Simulation summary

- hydroxyl-terminated monoclinic HfO2(-111) with 2.3 terminal and 2.3 bridged OH per nm², band of the symmetric Hf-O stretch of OH bonded to two Hf (mixed with the bend of OH bonded to two Hf; Hf-O stretch of OH bonded to two Hf; 2 modes per cell) at the reacting site after the step O-H* + HfCl4 → O-HfCl3* + HCl, lateral cell size 1.3 nm²: rev-vdW-DF2 (remark: the product may have lower forms) mean internuclear distance r of the bonds taking part in the stretch 2.121 angstrom
- O vacancy occupied by a single H atom in amorphous In-Ga-Sn-O (In:Ga:Sn = 4:1:1), site mean: DFT (r2SCAN) (remark: a learned potential made the glass; not checked against measurements; the RPA puts such levels lower in energy; some of its traps are shallow in r2SCAN, and may ionise in a larger cell; leaves out sites that trap nothing; at some sites another trap is over 1 eV lower) (1+/1-) transition level below the conduction band -1.06 eV, depth of the ε(+1/-1) transition level below the CBM, after any downhill hop at each charge -1.25 eV
- GaSb, Li_{i}: r2SCAN+rVV10 with HSE06 band edges (remark: a lower state may be missing) highest stable defect charge state 1 e, lower end of the stable charge-state range 0.00 e
- arsenic-doped R3m InGaZnO4 with a dopant concentration of 1.4×10²¹ cm⁻³ (11.1% of the zinc sites), crystal with Ga and Zn on separate layers, periodic array of neutral dopants, at the pristine r2SCAN lattice, dopant site point group 1, spin-orbit coupling not included: TASK on r2SCAN geometries (remark: the same calculation in HSE06 missed its lab check; another form is close in energy, and other methods may prefer it) E_F relative to the VB edge 3.869 eV, blue shift of the absorption edge 1.214 eV, optical m* for n-type carriers 0.501 m_e, plasma energy E_p without background dielectric screening 1.94 eV